Crystal	Space group	Functional	Result
MgIrTaO₆	P4₂nm	r²SCAN	mean spins with what they induce (Ir) 1.8 μB
Sc₆Si₂SeS₃	C2/m	r²SCAN	formation energy -1.6 eV/atom
MnRhPtZn	F-43m	r²SCAN	electrons per atom (filled shells, Mn 3d) 5.5; band centre from the Fermi level (filled shells, Mn 3d) -2.86 eV; electrons per atom (filled shells, Rh 4d) 8.6; band centre from the Fermi level (filled shells, Rh 4d) -2.29 eV; electrons per atom (filled shells, Pt 5d) 9.2; band centre from the Fermi level (filled shells, Pt 5d) -3.54 eV
RbPb₂MoF₈	P2/m	HSE06	computed band gap 3.4 eV
Ta₄Nb₂Mo	P1̄	r²SCAN	interband ε2 (0.5 eV) 107; interband ε2 (0.75 eV) 37; interband ε2 (1 eV) 17; interband ε2 (1.25 eV) 13; interband ε2 (1.5 eV) 13; interband ε2 (2 eV) 17
Y₂Pt₃CuGa₄	P4̄m2	r²SCAN	unscreened plasma energy of free electrons 4.85 eV; least unscreened plasma energy over polarisations 2.90 eV; lowest plasmon 14.28 eV; plasmonic quality −ε1/ε2 at 633 nm 0.85; sunlight absorbed by an opaque piece 34 %; daylight through a 10 nm film 40 %
La₃Zn₂Al₇	R3̄m	r²SCAN	reflectance (450 nm) 64 %; reflectance (550 nm) 65 %; reflectance (633 nm) 65 %; reflectance (650 nm) 65 %
Ag₅Zn₂Ga₂	P1̄	r²SCAN	nearest neighbours (Zn–Zn) 2.74 Å; nearest neighbours (Ag–Ga) 2.75 Å; nearest neighbours (Ag–Zn) 2.75 Å
Mg₂WMoN₄	P6̄m2	r2SCAN + SOC	valence spin splitting 0.00 meV; conduction spin splitting 1 meV
AgBiF₄	I4₁/amd	r2SCAN shifted to the HSE06 gap	refractive index at 589 nm (across c) 1.78; refractive index at 589 nm (along c) 1.79
Li₂PbSiSeS₃	Cm	r2SCAN shifted to the HSE06 gap	onset of direct absorption at 1 per μm 2.88 eV; computed onset above band gap 0.09 eV; onset of direct absorption at 10 per μm 3.03 eV; direct absorption at 589 nm 0.00 per μm; efficiency of an ideal solar cell 0.5 μm thick by direct absorption 5.8 %
CsCu₂Sc₃Te₆	C2/m	r2SCAN+rVV10	computed least direct gap with spin-orbit coupling 0.49 eV